Formula & Space group & Case & Functional & Remark & Result \\
\hline
Al3Sc & Pm-3m & free-standing 1.3 nm thick (110) film, 9 atomic layers, both faces Al-terminated, with 4.2 N atoms/nm² adsorbed in an ordered layer on the top face & r²SCAN & - & density of states at the Fermi level (per atom of the conductor) 0.369 states/(eV atom) \\
clean Ru(0001) surface & - & band of the antisymmetric N-H stretch of NH2 bonded to two Ru (one mode per cell) at the reacting site before the step NH2* → NH* + H* (earlier: NH2 is adsorbed alone), simulation cell of 1.0 nm² & GGA-PBEsol & not checked against measurements & infrared intensity (per cell, field normal to the surface) 0.0 km/mol \\
Hf(NEtMe)4 adsorbed on bare Ta(110) & - & molecular adsorption, coverage 0.81 nm⁻² & r2SCAN+rVV10 in VASP & this method missed its lab check & adsorption energy (negative if bound) -3.49 eV \\
regular silicon-silicon bond near the interface of SiO2 on Si0.5Ge0.5(001) biaxially strained to match silicon & - & 1.6 Å into the Si0.5Ge0.5 from interface 1, total charge 0, reaction: Si-Si + NH3 → Si-NH2 + H-Si & r2SCAN + transition-state theory with a kT/h prefactor & one path at one site in one model; an end point may not be fully relaxed; the start differs between HSE06 and r2SCAN; not checked against measurements & log10 of the zero-point-corrected forward rate per second (at 125 °C) -15.7; log10 of the zero-point-corrected forward rate per second (at 400 °C) -3.8 \\